Simulation summary

ωB97M-V/C-PCM//B3LYP-D4 gives the wet-etch step in which aqueous F⁻ breaks the Si-Ge bond of the SiGe cluster model SiH2F-GeH3 (3 further explicit waters, etchant at 1 mol/L, associative path) (remark: this method missed its lab check; no saddle was found, so a constrained structure stands in for it; in ωB97M-V/SMD it lies below a neighboring minimum, so is no barrier from that side) a relative Gibbs energy of TS1 (Si-F formation, 25 °C, separated reactants taken as zero) of 37.4 kJ mol⁻¹.

PBE0-D3(BJ)/SMD//B3LYP-D4 gives the aqueous cleavage of the Si-As bond of Si(OH)3-AsH2 (a cluster model of arsenic-doped silicon) by water (3 further explicit waters, in pure water, associative path) (remark: this method missed its lab check; in ωB97M-V/SMD it lies below a neighboring minimum, so is no barrier from that side) a relative Gibbs energy of TS1 (Si-O formation, 25 °C, separated reactants taken as zero) of 62.6 kJ mol⁻¹ and a Gibbs free energy of TS3 (2 H transfers) relative to the separated reactants at 25 °C of 55.7 kJ mol⁻¹.

LC-ωPBE-D3(BJ)/SMD//B3LYP-D4 gives the aqueous cleavage of the Si-O bond of Si(OSiH3)2(OH)-OSiH3 (a cluster model of SiO2) by water (helped by NH4⁺) (3 further explicit waters, etchant at 1 mol/L, associative path) (remark: this method missed its lab check; in ωB97M-V/SMD it lies below a neighboring minimum, so is no barrier from that side) a ΔG(separated reactants → TS1) for Si-O formation with 2 H transfers at 25 °C of 81.0 kJ mol⁻¹, a relative free energy of the second transition structure (H transfer) at 25 °C, with the sum of the isolated reactants set to zero of 78.6 kJ mol⁻¹ and a Gibbs free energy change from the isolated reactants to transition state 3 (silicon–oxygen bond scission) at 25 °C of 81.1 kJ mol⁻¹.

ωB97M-V/SMD//B3LYP-D4 predicts that the aqueous SiF3-OSiF3 + OH⁻ reaction (Si–O cleavage, SiO2 cluster model) (3 further explicit waters, etchant at 1 mol/L, associative path) (remark: this method missed its lab check; no saddle was found, so a constrained structure stands in for it; in ωB97M-V/SMD it lies below a neighboring minimum, so is no barrier from that side) has a relative Gibbs energy of TS1 (Si-O formation, 25 °C, separated reactants taken as zero) of 32.3 kJ mol⁻¹.

r2SCAN-D4/SMD//B3LYP-D4 gives hydrolysis of the Ge–Sn bond in the GeSn cluster model GeF3-SnH3 by H2O in aqueous solution (3 further explicit waters, in pure water, associative path) (remark: this method missed its lab check; in ωB97M-V/SMD it lies below a neighboring minimum, so is no barrier from that side) a Gibbs energy of the first transition state relative to the separated reactants (2 Ge-O bonds form, 25 °C) of 32.9 kJ/mol.

ωB97M-V/SMD//B3LYP-D4 gives aqueous-phase Si–H scission of Si(OH)F2-H by the HF2⁻ ion (3 further explicit waters, etchant at 1 mol/L, associative path) (remark: this method missed its lab check; in ωB97M-V/SMD it lies below a neighboring minimum, so is no barrier from that side) a relative Gibbs energy of TS1 (Si-F formation, 25 °C, separated reactants taken as zero) of 16.1 kJ mol⁻¹.

LC-ωPBE-D3(BJ)/SMD//B3LYP-D4 gives the aqueous cleavage of the Si-Si bond of Si(OH)3-SiH2OH (a cluster model of silicon) by water (3 further explicit waters, in pure water, associative path) (remark: this method missed its lab check; in ωB97M-V/SMD it lies below a neighboring minimum, so is no barrier from that side) a ΔG(separated reactants → TS1) for Si-O formation with 2 H transfers at 25 °C of 82.7 kJ mol⁻¹ and a relative free energy of the second transition structure (H transfer) at 25 °C, with the sum of the isolated reactants set to zero of 83.1 kJ mol⁻¹.

ωB97M-V/C-PCM//B3LYP-D4 predicts that the aqueous oxidation of the Si-Si bond of Si(OH)-Si across the dimer of a nine-atom cage cut from Si(100) and capped with H (a cluster model of silicon) by H2O2 (3 further explicit waters, etchant at 1 mol/L, multistep oxidation) (remark: this method missed its lab check; in ωB97M-V/SMD it lies below a neighboring minimum, so is no barrier from that side) has a Gibbs free energy difference ΔG at 25 °C of transition state 1 (Si-O formation accompanied by H transfer) with respect to the sum of the isolated reactants of 75.4 kJ mol⁻¹.